Sr5Ta2Sb2O15 (P3m1)
functional: MACE-MPA-0 (machine-learned potential)
formation energy: -2.73 eV/atom

TaMnRuGa(110) slab (F-43m), 6.4 Å film
functional: DFT (LDA)
magnetic moment: 0.48 μB/atom

La8Ge5Bi (I-4), Sn_Ge center (site 1 of 2), 1 in 10
functional: DFT (r2SCAN)
substitution energy: 0.22 eV

YIrSi(010) slab (Pnma), 4.2 Å film
functional: DFT (LDA)
density of states within about 0.2 eV of the Fermi level: 0.775 states/eV per atom

ordered In0.375Al0.625P0.75As0.25 (Pm), Pb_In center (site 2 of 3), 1 in 6
functional: DFT-PBEsol
computed widest gap near the Fermi level: 0.248 eV
computed gap between filled and empty levels: 0.000 eV

AgGa2AsTe2 (I-4m2)
functional: DFT (r2SCAN)
volume: 27.9 Å³/atom

Mg2BiAsO6 (Cmcm), S_O center (4-fold site), 1 in 24
functional: HISS
computed widest gap near the Fermi level: 4.736 eV
computed gap between filled and empty levels: 4.736 eV

TiVN (P3m1), v_N[0] center, 27-atom cell, from the pure elements
functional: DFT (r2SCAN)
formation energy: 4.32 eV

LaRh2P2 (P4/nmm), neutral La vacancy, 40-atom cell, from the pure elements
functional: rev-vdW-DF2
remark: doubtful: it includes the strain energy of another functional's geometry
formation energy: 5.09 eV

Y2Zn2In (P4/mbm), Zn_In[0] center, 30-atom cell, from the pure elements
functional: DFT (LDA)
remark: doubtful: it includes the strain energy of another functional's geometry
formation energy: 1.12 eV

Ag5InSn2 (I4/mmm)
functional: DFT-PBEsol
density of states within about 0.4 eV of the Fermi level: 0.317 states/eV per atom

LaAl2Ge2 (P-3m1), Cd_Al center, 1 in 12
functional: DFT-PBEsol
substitution energy: 0.16 eV

Ta2Nb5Co6(10-11) slab (R-3m), 4.2 Å film
functional: DFT-PBEsol
magnetic moment: 0.17 μB/atom

AgInSeTe(11-20) slab (R3m), 8.9 Å film
functional: DFT (LDA)
remark: doubtful: it includes the strain energy of another functional's geometry
surface energy: 0.29 J/m2

Sc3PdCu8 (P3m1), Pd_Cu[0] center (site 3 of 4), 36-atom cell
functional: r2SCAN+SOC
density of states within about 0.4 eV of the Fermi level: 0.567 states/eV per atom

LaTiSb2 (P4/nmm), V_Ti[0] center, 32-atom cell, from the pure elements
functional: r2SCAN+SOC
remark: doubtful: it includes the strain energy of another functional's geometry
formation energy: 1.27 eV

Rh3Ag4 (I4/mmm)
functional: DFT (r2SCAN)
density of states within about 0.4 eV of the Fermi level: 0.794 states/eV per atom
spin polarisation near the Fermi level: -18.89 %
largest spin moment on one atom: 0.811 μB

PdAu3Cu4Sn4 (I4mm)
functional: OFR2
remark: doubtful: it includes the strain energy of another functional's geometry
energy of mixing from PdCuSn and AuCuSn in the P4/nmm structure: 1.208 meV/atom

PdAg2F5 (C2/c)
functional: SevenNet-l3i5+D3(BJ) (machine-learned potential)
remark: without LO-TO splitting
highest zone-center phonon: 443 cm-1

MnRh3Ga2 (P-3m1)
functional: DFT-PBEsol
computed band gap: 0.00 eV

TiV2NbO8 (Pm), S substituting for O (site 4 of 8), 1 in 16
functional: DFT (r2SCAN)
density of states within about 0.4 eV of the Fermi level: 0.212 states/eV per atom
spin polarisation near the Fermi level: 39.05 %
net spin moment of the cell: 5.955 μB
largest spin moment on one atom: 1.239 μB

LaYAgCu, (110) slab, about 8 Å thick, with Zn for the outermost Ag
functional: HSE12s
work function: 3.16 eV

Ti4CuSi4(010) slab (C2/m), 3.6 Å film
functional: SG4
density of states within about 0.2 eV of the Fermi level: 1.160 states/eV per atom

V3Ru4Ni(100) slab (I4/mmm), 6.3 Å film
functional: hybrid DFT (HSE06)
computed band gap: 0.00 eV

Nb2B3 (Cmcm)
functional: DFT (r2SCAN)
lattice constant a: 3.307 Å
lattice constant b: 19.50 Å
lattice constant c: 3.126 Å

Cd2ZnSSe2 (Cmc21), Mg substituting for Zn, 1 in 6
functional: DFT (r2SCAN)
lattice constant a: 12.60 Å
lattice constant b: 7.218 Å
lattice constant c: 6.764 Å
mean distance from the doped site to its 4 nearest neighbours: 2.495 Å
change in volume per atom: 0.835 %

Mg3Y3RhPd2 (P-62m)
functional: hybrid DFT (HSE06)
density of states within about 0.2 eV of the Fermi level: 0.580 states/eV per atom

α-OsP4(010) slab, 18.7 Å film
functional: HISS
computed smallest direct gap: 1.359 eV
lab value: bulk OsP4 (h, triclinic, P-1): band gap 0.6 eV (powder, 450 to 500 K, thermal gap, twice the resistivity activation energy, resistivity vs temperature)

SnSb2Te4 (R-3m), vanadium on the antimony site, 1 in 8
functional: DFT (r2SCAN)
remark: doubtful: it includes the strain energy of another functional's geometry
substitution energy: -0.80 eV

Ag6Al (R-3)
functional: DFT (r2SCAN)
density of states within about 0.2 eV of the Fermi level: 0.291 states/eV per atom

Ta4Nb3WIr2 (Amm2)
functional: rMS-RPBEl
density of states within about 0.4 eV of the Fermi level: 0.621 states/eV per atom

NaBeP(100) slab (P4/nmm), 9.4 Å film
functional: hybrid DFT (HSE06)
ionization potential: 4.04 eV